Crystal & Symmetry & System & Method & Remark & Result \\
\hline
8-formula-unit anatase TiO2 cell containing 2 Ta_Ti and 2 N_O & - & lowest arrangement found, stress-free, space group P2221 & HSE06 on r²SCAN+rVV10 geometries & not checked against measurements & calculated band-gap energy 2.37 eV \\
clean Mo(110) & - & reaction Mo(CO)6 → Mo(CO)5* + CO* at a full inhibitor layer of butanoic acid (bound by nPrCOOH → C4H7O* + O* + ½ H2; 3.9 per nm²), less one molecule per cell,, 1.54 nm² cell, gas at 10 Pa & transition-state theory on optB88-vdW//r²SCAN+rVV10 & not checked against measurements; a higher saddle may lie on the way; from a constrained structure, not a true saddle; the product can fall back, so it assumes a further step that takes 1 s; with estimated vibrations & log10(net TOF / s⁻¹) at 150 °C, without competing reactions -1.5; log10(net TOF / s⁻¹) at 250 °C, without competing reactions -4.1; log10(net TOF / s⁻¹) at 350 °C, without competing reactions -5.9 \\
amorphous In-Ga-Zn oxide (In:Ga:Zn = 1:2:1) & - & Zn atom (bonded to 4 O; 3.31 Å from the defect) at interstitial H (charge -1; as a hydroxyl; nearest metals Zn at 2.3 Å, Ga at 2.4 Å, Zn at 2.9 Å, In at 2.9 Å and Ga at 3.0 Å) & HSE06 on r²SCAN geometries & such values missed their lab check; a learned potential made the glass; metals trap two of the electrons, and in HSE06 such forms are almost never as stable as charge +1; includes a lasting rearrangement of the glass & ⁶⁷Zn quadrupole coupling constant (C_Q) 30.4 MHz \\
free pair of neutral magnesium and selenium atoms & - & lowest electronic state found, head-on collision, by centre-of-mass energy & scalar-relativistic MP2 & not checked against measurements & turning-point distance for a collision energy of 1000 eV 0.4677 angstrom; turning-point distance for a collision energy of 3000 eV 0.3088 angstrom \\
reaction Ti(CH3CH(CH3)OH)(CH3CH(CH3)O)(NH2)* → Ti(CH3CH(CH3)O)(NH2)* + CH3CH(CH3)OH* on N/Ti-terminated TiN(100) & - & - & r²SCAN+rVV10//rev-vdW-DF2 & the same calculation in rev-vdW-DF2 missed its lab check & forward activation barrier from the adsorbed reactant 0.35 eV \\
MoF5 on Si-terminated tetragonal MoSi2(112) with 7.3 preadsorbed H atoms per nm² & - & 1.24 nm² cell & rev-vdW-DF2 & the surface itself rearranges; the layer rearranges into a higher form than its reference, and a lower one may exist & total net Bader charge summed over the adsorbate atoms -1.83 e; change in work function due to adsorption 0.53 eV; highest harmonic vibrational frequency of the adsorbate 631 cm^-1 \\
gaseous PHF⁺ & - & singlet, cation of: fluorohydridophosphorus & ωB97X-D3(BJ) & - & harmonic wavenumber of normal mode 1 of 3 in order of increasing frequency 1026 cm^-1; harmonic wavenumber of normal mode 2 of 3 in order of increasing frequency 1043 cm^-1; harmonic wavenumber of normal mode 3 of 3 in order of increasing frequency 2396 cm^-1 \\
a-InGaZnO (In:Ga:Zn = 1:1:4) & - & O atom (bonded to 1 Ga and 2 Zn at 1.82 to 1.98 Å), defect-free, quenched sample 1 & HSE06 on r²SCAN geometries & such values missed their lab check; a learned potential made the glass; the sign means little, as η is near 1 & ¹⁷O quadrupolar coupling constant C_Q 4.85 MHz \\
pristine CuO(111) surface & - & reaction Cu* + Hacac(g) → Cu(acac)* + H* (on O) at a top Cu atom (originally bonded to 3 O), 1.39 nm² cell & HSE06-D3(BJ)//r²SCAN+rVV10 & not checked against measurements; r2SCAN+rVV10 distorts this crystal's cell & ΔE_rxn for the ligand-uptake step -2.34 eV \\
the reaction CH* → C* + H* on Al-terminated θ-CuAl2(001) & - & - & RPBE//rev-vdW-DF2 & not checked against measurements & Δ_rE for separately adsorbed species 1.08 eV \\
gas-phase electron-impact dissociative ionization e + BiF5 → BiF4⁺ + F + 2e & - & - & CCSD(T)//ωB97X-D3(BJ) & not checked against measurements & thermodynamic threshold energy at 0 K 13.78 eV \\
a-InGaZnO (In:Ga:Zn = 1:1:2) & - & O vacancy holding one H (charge 0; as H on metal; the missing O was bonded to 2 In and 2 Zn; nearest metals In at 1.9 Å, Zn at 2.0 Å, Zn at 2.2 Å, In at 2.7 Å and Zn at 3.5 Å) & HSE06 on r²SCAN geometries & not checked against measurements; a learned potential made the glass; this form is never the stable one in HSE06 & rms width of the whole ESR spectrum from In, Ga and H hyperfine coupling 618.4 mT; square root of the second central moment of the full EPR spectrum due to In, Ga and H hyperfine interactions without the nucleus contributing most 24.3 mT; spin delocalization (participation ratio, fraction of the ~160-atom cell) 0.025 \\
gas-phase dissociation AsH2(OtBu)⁻ → AsH2 + OtBu⁻ & - & - & ωB97M-V//ωB97X-D3(BJ) & not checked against measurements; the ion is at best metastable & dissociation energy D_0 0.72 eV \\
cubic SiC (3C, F-43m) doped with 7.6×10²⁰ cm⁻³ In (1.56% of the Si sites) & - & periodic array of neutral dopants, at the undoped r2SCAN lattice, no spin-orbit coupling & TASK on r²SCAN geometries & not checked against measurements; its carriers are neither clearly free nor bound; the valence band edge is ill-defined & calculated average position of the spin-majority impurity-derived gap band with respect to the valence band top 0.05 eV; calculated lower edge of the spin-up (majority) impurity band in the bandgap relative to E_V -0.03 eV; calculated highest energy of the dopant-induced gap band in the majority spin channel with respect to the VBM 0.13 eV; majority-spin in-gap impurity band (IB) filling factor 95 %; in-gap IB weight on In (majority spin, ↑) 9 %; projection of the spin-up (majority) in-gap impurity band onto the atoms adjacent to In 23 % \\
bare (100)-oriented silicon surface with asymmetric dimers in a primitive (2×2) pattern & - & Hf atom (in C9H24HfN3; bonded to 3 N, and to Si of the surface) of the adsorbed product of the step Hf(NEtMe)4 → Hf(NEtMe)3* + NEtMe*, coverage 0.85 per nm² & r²SCAN on r²SCAN+rVV10 geometries & the product may have lower forms; less sure, as electrons probably drifted into a level that the hole pulls down & QTAIM charge of Hf in the presence of the core hole, including the hole's charge 1.86 e; extra electrons in the adsorbate's Bader volumes with the core hole relative to the ground state (overestimate of charge transfer) 0.67 \\
AuAl2 & Fm-3m & bound O–vacancy pair, with the vacancy on the Au site,, O next to 3 Al, including the vacancy's formation, O taken from H2O with release of H2, removed Au referred to the pure element & r²SCAN+rVV10 on rescaled r²SCAN geometries & not checked against measurements & E_sol (no ZPE) 1.61 eV; ZPE-corrected solution energy (ZPE from r2SCAN) 1.38 eV \\
step in which adsorbed CH3C and adsorbed O react to give adsorbed CH2C and adsorbed OH on Rh(211) & - & - & rev-vdW-DF2 & this method missed its lab check & reaction barrier referenced to the separately adsorbed reactants 0.82 eV \\
loss of the CH3CH(CH2)CH3 ligand from adsorbed Al(CH3CH(CH2)CH3)(Cp) to form surface-bound Al(Cp) and CH3CH(CH2)CH3 species on Al/Rh-terminated RhAl(110) & - & - & optB88-vdW//rev-vdW-DF2 & the same calculation in rev-vdW-DF2 missed its lab check & forward activation barrier from the adsorbed reactant 0.88 eV \\
a-InZnO (In:Zn = 1:1) & - & In atom (bonded to 5 O at 2.07 to 2.18 Å), defect-free, quenched sample 3 & DFT-r2SCAN & such values missed their lab check, which had only other elements; a learned potential made the glass & QCC C_Q for In-115 278 MHz; η_Q 0.52 \\
interstitial H in amorphous In-Ga-Zn oxide (In:Ga:Zn = 2:1:1) & - & charge -1, as a hydroxyl whose O is bonded to Ga at 2.02 Å, In at 2.19 Å, In at 2.29 Å, with the next O 1.45 Å from H & DFT-r2SCAN & a learned potential made the glass; this method's wavenumbers just missed their lab check & O-H stretching frequency in the harmonic approximation 2242 cm^-1; d(O–H) 1.043 angstrom; H Bader charge 0.63 e \\
8-formula-unit anatase TiO2 cell containing 1 Nd_Ti and 1 F_O & - & lowest arrangement found, stress-free, space group Cm, the ideal anatase cell's axes a ≤ b, single domain at 0 K and fixed strain & DFT-PBEsol & the same calculation in r2SCAN+rVV10 missed its lab check; a very soft mode makes the permittivity uncertain along one axis; functionals disagree over twofold along one direction; the cell is polar, so this may be a frozen ferroelectric's response & mean zero-frequency dielectric permittivity ε(0) 185; total (electronic + ionic) dielectric constant along a 39.7; static ε_r along b 488; ε_c(0) 26.4 \\
HfZrO4 & Pc & Ta substitutional on Hf, polar orthorhombic phase, Hf and Zr in alternate (001) planes, charge +1, atom: Hf with 7 O at 2.03 to 2.24 Å, 3.8 Å from the defect & r²SCAN ΔSCF & such values missed their lab check, which had only other elements; the frozen core may make Hf's shifts 10 to 20% too large & Hf 4f core-level binding energy shift from the defect-free crystal 0.19 eV; initial-state Hf 4f binding-energy shift with respect to the pristine crystal 0.19 eV; final-state contribution to the Hf 4f core-level shift relative to the perfect crystal 0.00 eV \\
dissociative electron ionisation of an isolated Cr(PF3)3 molecule into Cr(PF3)2⁺, neutral PF3 and 2 outgoing electrons & - & - & ωB97M-V//ωB97X-D3(BJ) & not checked against measurements; a ground state's spin is unsure & thermodynamic threshold energy at 0 K 6.40 eV \\
rutile MgF2 & - & Mo substitutional on Mg & DFT-HSE06 & - & minimum Mo–F interatomic distance in charge state +3 1.83 angstrom; magnitude of the Mo displacement from its lattice site for defect charge +3 0.00 angstrom; minimum Mo–F interatomic distance in charge state +2 1.93 angstrom; magnitude of the Mo displacement from its lattice site for defect charge +2 0.01 angstrom; minimum Mo–F interatomic distance in charge state +1 2.03 angstrom; magnitude of the Mo displacement from its lattice site for defect charge +1 0.01 angstrom \\
Al at the coincidence interface of Cu(111) with Ta-terminated rock-salt TaN(111) & - & substituting for Cu 3.1 Å from the interface plane, one solute atom per 0.72 nm², matched at 13:9 surface cells, rotated by 13.9°, TaN strained by -2.3% and -2.3% & DFT-r2SCAN & not checked against measurements; an idealized interface, with no sites tried inside the TaN; the partner has distorted & solute segregation energy, referenced to a substitutional site in bulk Cu (negative values favour segregation) -0.13 eV \\
α-Al2O3 & - & Bi substitutional on Al, neutral, 1e20 defects/cm³ & PBEsol (partly with r²SCAN force constants) + T-matrix and Boltzmann transport & the same calculation in r2SCAN missed its lab check & average inverse relaxation time for phonon-defect scattering at 2 THz (mass term only) 7.6 ns⁻¹; average inverse relaxation time for phonon-defect scattering at 3 THz (mass term only) 190 ns⁻¹; average inverse relaxation time for phonon-defect scattering at 4 THz (mass term only) 400 ns⁻¹; average inverse relaxation time for phonon-defect scattering at 6 THz (mass term only) 69 ns⁻¹; average inverse relaxation time for phonon-defect scattering at 8 THz (mass term only) 65 ns⁻¹; average inverse relaxation time for phonon-defect scattering at 12 THz (mass term only) 39 ns⁻¹ \\
wz-AlN:Zn,W with 25% Zn and 8.33% W as percentages of all cation sites & - & stress-free, one quasi-random Al32Zn12W4N48 cell & r²SCAN+rVV10 & the gap is narrow, which makes responses unsure & ε_11^S (static, ⊥ c) 10.52; ε_∥(0) for E ∥ c at fixed strain 11.89 \\
[Sn(C2O4)(OH)2]2- in aqueous media & - & seesaw, singlet, ligand bound by 2 carboxyl O; ligand, in any protonation state: oxalate & ωB97M-V/SMD//B3LYP-D4 with 12 explicit outer waters & - & net IAO charge on the outer-sphere waters -0.64 e \\
interstitial H near the interfaces of Hf0.5Zr0.5O2 over SiO2 on Si(001) & - & 6.5 Å into the Si from interface 1, the upper (001) face of Si against SiO2, bonded to 2 Si at charge +1, bonded to 1 Si at charge -1 & DFT-r2SCAN & one site in one model; a metastable level in HSE06; the same calculation in HSE06 missed its lab check & thermodynamic transition level ε(0/-1) relative to the Si valence band maximum 0.53 eV \\
reaction Ni(CH2CHCH2)(Cp)* → Ni(Cp)* + CH2CHCH2* on δ-Ni2Si(100) & - & - & non-spin-polarized r²SCAN+rVV10//rev-vdW-DF2 & the same calculation in rev-vdW-DF2 missed its lab check; these minima needn't be the lowest & forward reaction barrier relative to the local minimum directly before the TS 0.217 eV; reverse barrier height measured from the first local minimum past the saddle point 0.541 eV \\
CH2CHC* dissociation to CHCHC* + H* at the (0001) surface of ruthenium & - & - & rev-vdW-DF2 & this method missed its lab check & forward activation barrier from the adsorbed reactant 0.33 eV \\
Ge(001) surface with a 2×1 surface unit cell and H termination & - & reaction H* + H* → H2(g) (recombinative desorption) with one atom from each of two neighbouring top atoms that aren't dimerised (GeH-H and SnH-H), 2.56 nm² cell & HSE06-D3(BJ)//r²SCAN+rVV10 with a ωB97M-V cluster correction & not checked against measurements & reaction energy with products at infinite separation -0.18 eV; pre-desorption reaction energy (to adsorbed products) -0.24 eV; energy of desorption of the gaseous product 0.06 eV \\